Hf7ZrO16 (I-4m2) / DFT (r2SCAN) / bulk modulus B: 200 GPa
DyRuSi2 (Immm) / DFT (r2SCAN) / bulk modulus B: 133 GPa
Cs3B11CH2 (I4mm) / r2SCAN+rVV10 / bulk modulus B: 60 GPa
KMg2BiTe (Pnma) / r2SCAN+rVV10 / bulk modulus B: 26 GPa
orthorhombic Sc3Ru2Si3 (Cmcm, no. 63) / DFT (r2SCAN) / bulk modulus B: 137 GPa
tetragonal Rh5AgSn2 (I41/amd, no. 141) / DFT (r2SCAN) / bulk modulus B: 197 GPa
MnFe6Ga6 (Immm) / DFT (r2SCAN) / bulk modulus B: 130 GPa
BaSc35As25S10 (Pmmm) / DFT (r2SCAN) / bulk modulus B: 89 GPa
tetragonal Cs3ZnBr5 (I4/mcm, no. 140) / DFT (r2SCAN) / bulk modulus B: 12 GPa
monoclinic CaY2HfTe6 (C2/m, no. 12) / r2SCAN+rVV10 / bulk modulus B: 29 GPa
orthorhombic W4CoSi2 (Cmmm, no. 65) / DFT (r2SCAN) / bulk modulus B: 298 GPa
Mg2CdTe3 (Cc) / r2SCAN+rVV10 / bulk modulus B: 40 GPa
tetragonal TiCo5 (P4/mmm, no. 123) / DFT (r2SCAN) / bulk modulus B: 204 GPa
tetragonal Ni2Pd4Cu3In3 (I4/mmm, no. 139) / DFT (r2SCAN) / bulk modulus B: 156 GPa
Cs3Y6Sb2AsTe6 (P-31m) / r2SCAN+rVV10 / bulk modulus B: 40 GPa
orthorhombic CuNiVO4 (Imma, no. 74) / r2SCAN+rVV10 / bulk modulus B: 181 GPa
ReTeSe (F-43m) / r2SCAN+rVV10 / bulk modulus B: 86 GPa
tetragonal Sr2TeF2 (I4/mmm, no. 139) / DFT (r2SCAN) / bulk modulus B: 51 GPa
Mg7MoInSn7Sb16 (P1) / r2SCAN+rVV10 / bulk modulus B: 43 GPa
BaNb2O3 (I4/mmm) / DFT (r2SCAN) / bulk modulus B: 162 GPa
GdHfTaO6 (Pna21) / DFT (r2SCAN) / bulk modulus B: 182 GPa
monoclinic Ba3(O2)7 (C2/m, no. 12) / r2SCAN+rVV10 / bulk modulus B: 26 GPa
cubic Mn2WAl (Fm-3m, no. 225) / DFT (r2SCAN) / bulk modulus B: 150 GPa
tetragonal Co2O3 (I-4m2, no. 119) / r2SCAN+U+rVV10 / bulk modulus B: 75 GPa
cubic Zr6Cu17Al7 (Fm-3m, no. 225) / DFT (r2SCAN) / bulk modulus B: 141 GPa
tetragonal La4ThSe4S4 (I-4, no. 82) / r2SCAN+rVV10 / bulk modulus B: 62 GPa
β-CrAsO4 / DFT (r2SCAN) / bulk modulus B: 109 GPa
monoclinic Sc2Zr2C3 (C2/m, no. 12) / DFT (r2SCAN) / bulk modulus B: 146 GPa
hexagonal RbIr4In6 (P-6m2, no. 187) / r2SCAN+rVV10 / bulk modulus B: 111 GPa
Hg5Cd12GeSe6S12 (Cm) / r2SCAN+rVV10 / bulk modulus B: 54 GPa
L12 VAl3 / DFT (r2SCAN) / bulk modulus B: 103 GPa
cubic Ta3Co4Be7B (Fm-3m, no. 225) / DFT (r2SCAN) / bulk modulus B: 217 GPa